Simulation summary

Cd₃S₂SeTe₃Zn₃ in Pm by DFT (PBEsol) -> V/N 26.7 A^3/atom
Sc3AsTe in P21/m by PET-OMat-S (machine-learned potential) -> polycrystalline shear modulus in the Voigt-Reuss-Hill approximation 34.58 GPa, modulus of elasticity (Hill average) 89.05 GPa, Poisson's ratio (Voigt–Reuss–Hill average) 0.288, isotropic aggregate VP 4.859 km s⁻¹, transverse elastic wave velocity in the polycrystal 2.653 km s⁻¹, ΘD (elastic) 310.6 K
(100) PRh₃Y surface in I4mm, 7.9 Å thick by r2SCAN meta-GGA -> density of states N(E) averaged over approximately EF ± 0.2 eV 0.517 states/eV per atom
CoIrSc₂ in Fm3̄m by BEEF-vdW -> net magnetic moment μ 0.09 μ_B/atom
Al₂Ru₃TaTi₄ in P4mm, neutral Al-site vacancy (next to 4 Al, 2 Ru and 8 Ti), 40-site supercell, all Δμ = 0 relative to the elemental phases by BEEF-vdW (remark: doubtful: it includes the strain energy of another functional's geometry) -> E_f 1.64 eV
(001) Sb₂Zn surface in P2₁/c, 4.3 Å thick by BEEF-vdW -> conduction band minimum below the vacuum level 4.57 eV
Br₅Fr₂Na₃ in C2/m, neutral O interstitial defect, supercell of 30 atoms by r2SCAN meta-GGA -> maximum atomic displacement in the host lattice 0.183 Å
HgS₃Zn₂ in Pmm2, neutral S-site vacancy (site 3 of 4), supercell of 48 atoms by M06-SX -> calculated widest DOS gap near the Fermi level EF 2.699 eV, calculated occupied-unoccupied gap 2.699 eV
N₃Nb₂Ta in Imm2, neutral N-site vacancy (site 2 of 4), 24-site supercell, all Δμ = 0 relative to the elemental phases by DFT (PBEsol) -> E_f 4.96 eV
C₂GaSTi₄ in P6̄m2, neutral S on the C site, supercell of 32 atoms by MGGAC -> density of states N(E) averaged over approximately EF ± 0.4 eV 0.342 states/eV per atom
AgPb2ClBr4 in C2/m by r2SCAN meta-GGA -> calculated band gap 2.36 eV
(110) CGe₂ surface in I4₁/amd, 14.7 Å thick by HISS (remark: doubtful: it includes the strain energy of another functional's geometry) -> surface energy γ 1.58 J/m2
Ga6AsSb5 in R3, Al substituting for Ga (site 4 of 4), 1 in 12 by HSEsol -> calculated widest DOS gap near the Fermi level EF 0.445 eV, calculated occupied-unoccupied gap 0.445 eV
Ga₃InSSe₃ in Pm by PET-OMat-S+D3(BJ) (machine-learned potential) -> bulk modulus B 30 GPa
HfN₆Nb₂V₃ in P3m1 by HSE12 -> density of states N(E) averaged over approximately EF ± 0.4 eV 0.172 states/eV per atom
(101) Al₂Cu₄Y surface in I4/mmm, 7.9 Å thick by vdW-DF3-opt2 (remark: doubtful: it includes the strain energy of another functional's geometry) -> surface energy γ 1.63 J/m2
W2CoNi in C2/m, (010) surface, 4.2 Å film by HSE06 hybrid DFT (remark: doubtful) -> net magnetic moment μ 0.37 μ_B/atom
(010) AlAs₂In₃N₂ surface in Cm, 9.1 Å thick by r2SCAN meta-GGA -> surface energy γ 0.33 J/m2
Ca₂Cl₂O in P3̄m1 by rVV10 -> calculated band gap 4.04 eV
Au₂BaSSe₃Sn in P1 by PET-OMat-S (machine-learned potential) -> ΔHf -0.73 eV per atom
In₂Pt₉W in P4/mmm, neutral In-site vacancy, supercell of 24 atoms by r²SCAN+SOC -> density of states N(E) averaged over approximately EF ± 0.4 eV 0.633 states/eV per atom
InS₆Sb₃ in Cmc2₁, nanosheet, 1-layer by r²SCAN+D3(BJ) -> cleaving energy 0.40 J/m2
AgAsSnTe₃ in P2₁/m, substitutional In impurity at the Sn site, 1 out of 4 by r2SCAN meta-GGA -> a-axis length 8.700 Å, b 4.150 Å, unit-cell parameter c 9.939 Å, mean dopant-site bond length (CN = 10) 3.438 Å, relative change in mean atomic volume -0.961 %
Ge2Bi3SbSe8 in Pm by GLLB-SC -> calculated band gap 0.43 eV
Ba₃Hf₂InO₉ in P3̄m1, substitutional Sr impurity at the Ba site (site 1 of 2), 1 out of 6 by SCAN+rVV10 (remark: doubtful: it includes the strain energy of another functional's geometry) -> energy of substitution 0.31 eV
Ti3Te4 in C2/m, (110) surface, 3.6 Å film by DFT (PBEsol) -> E_vac − EF 4.31 eV
gallium(III) selenide in C2/m, nanosheet, 1-layer by r²SCAN+D3(BJ) -> cleaving energy 0.26 J/m2
Br₄HgLi₂ in I4̄2m, neutral Li on the Hg site, 35-site supercell, all Δμ = 0 relative to the elemental phases by r2SCAN meta-GGA -> E_f -0.68 eV
(010) Bi₅InMg₆ surface in P1̄, 6.5 Å thick by vdW-DF-cx -> density of states N(E) averaged over approximately EF ± 0.2 eV 0.332 states/eV per atom
Ga₃Mn in P4₂/mnm by DFT (PBEsol) -> a-axis length 6.151 Å, unit-cell parameter c 6.728 Å, density 6.891 g/cm³, average nearest-neighbour interatomic distance 2.395 Å, minimum interatomic distance 2.375 Å
IrMgNiSc in F4̄3m by PBEsol+DMFT -> max. long-lived d moment (PM state) 0.088 Bohr magnetons, highest instantaneous on-site magnetic moment of the d electrons 0.961 Bohr magnetons, mass enhancement m*/m 1.199
BiMg₆O₃₀Ti₁₁ in P1 by r2SCAN meta-GGA -> highest spin magnetic moment among all atomic sites 0.158 Bohr magnetons